First-principles data

WC gives Co$_2$HfGa (space group P4/mmm) (remark: doubtful: it includes the strain energy of another functional's geometry) a mixing energy relative to CoGa and CoHf in the Pm$\bar{3}$m structure of -66.02 meV per atom.